Simulation summary

CsRbPdF4 in Pmmm by N12 => lowest optical phonon at the zone centre (negative if imaginary) 33.86 cm⁻¹
CaZrCl6 in Fm-3m by PET-MAD-S 1.6 (machine-learned potential) => lowest optical phonon at the zone centre (negative if imaginary) -48.40 cm⁻¹
TlSbTe2 in R3m by GGA-PBEsol => lowest optical phonon at the zone centre (negative if imaginary) 47.85 cm⁻¹
YTiIr2Al in I-4m2 by GGA-PBEsol => lowest optical phonon at the zone centre (negative if imaginary) 104.6 cm⁻¹
CuGeP2 in I-42d by GGA-PBEsol => lowest optical phonon at the zone centre (negative if imaginary) 97.22 cm⁻¹
Cd2Zn3SSe4 in R3m, -1.5% biaxial strain in the (11-20) plane by PET-OMat-S+D3(BJ) (machine-learned potential) => lowest optical phonon at the zone centre (negative if imaginary) 25.29 cm⁻¹
LaCuP in P63/mmc by GGA-PBEsol => lowest optical phonon at the zone centre (negative if imaginary) 107.2 cm⁻¹, resistivity from phonons at 300 K (in the basal plane) 41.27 μΩ cm, resistivity from phonons at 300 K (along c) 90.22 μΩ cm, electron-phonon coupling constant λ 0.459, electrons' mean free path at 300 K 3.016 nm
Sr4O3F2 in C2/m by GGA-PBEsol => lowest optical phonon at the zone centre (negative if imaginary) 81.01 cm⁻¹, mean electronic relative permittivity 3.013, mean lattice thermal conductivity at 300 K 4.015 W/(m K), mean lattice thermal conductivity at 300 K with a single isotope of each element 4.021 W/(m K), long-wavelength refractive index (mean over directions) 1.736
ordered Si0.5Ge0.1Sn0.4 in I-4m2, 4 GPa by GFN1-xTB (tight binding) => lowest optical phonon at the zone centre (negative if imaginary) -45.01 cm⁻¹
HgZnCdSe3 in Cc by HSE => lowest optical phonon at the zone centre (negative if imaginary) 30.21 cm⁻¹
Rb2PbZnF6 in Fm-3m by PET-MAD-S 1.6+D3(BJ) (machine-learned potential) => lowest optical phonon at the zone centre (negative if imaginary) -63.96 cm⁻¹
GeIn4STe6 in P-3m1, on the lattice of GeAs4STe6 by rVV10 => lowest optical phonon at the zone centre (negative if imaginary) -66.25 cm⁻¹
TiTa3C2 in P3m1 by HISS => lowest optical phonon at the zone centre (negative if imaginary) 65.30 cm⁻¹
ordered K0.5Rb0.5Au in P4/mmm by PET-OMAD-S (machine-learned potential) => lowest optical phonon at the zone centre (negative if imaginary) 41.20 cm⁻¹
1T-HfSe2 in P-3m1, shear strain of +3% between the [1-100] and [0001] directions by DFT-LDA => lowest optical phonon at the zone centre (negative if imaginary) 98.02 cm⁻¹
Sc2GeS4 in R-3m by PET-OMat-S+D3(BJ) (machine-learned potential) => lowest optical phonon at the zone centre (negative if imaginary) 24.79 cm⁻¹